crystal  space group  functional  formation energy per atom [eV/atom]
Cu₂Hf  P6/mmm  PET-OMat-S (machine-learned potential)  -0.1